cubic scandia, Al incorporated on the Sc sublattice neighboring F incorporated on the O sublattice (Al$_{Sc}$–F$_{O}$), charge q = +1, host site Sc (CN 6, d(Sc–O) = 2.12 Å) / r2SCAN (remark: such values missed their lab check) / ΔE$_{B}$(O 1s) w.r.t. perfect bulk (initial-state approx., 1 atom, 4.1 Å from defect center) 0.36 eV / ΔE$_{B}$(O 1s) w.r.t. perfect bulk (initial-state approx., 1 atom, 4.6 Å from defect center) 0.30 eV / ΔE$_{B}$(O 1s) w.r.t. perfect bulk (initial-state approx., 1 atom, 4.9 Å from defect center) 0.31 eV
Zn(C$_{2}$H$_{5}$)(acac)* → Zn(C$_{2}$H$_{5}$)* + acac* on Pt(111), acac: acetylacetonate / harmonic transition-state theory on RPBE//rev-vdW-DF2 (remark: a bond is so stretched that an adsorbate may be little more than its pieces; a pose with a barely broken bond is lower) / log10(k$_{1}$/s⁻¹), forward step, T = 200 °C 13.0 / log10(k$_{1}$/s⁻¹), forward step, T = 300 °C 13.1 / log10(k$_{1}$/s⁻¹), forward step, T = 400 °C 13.1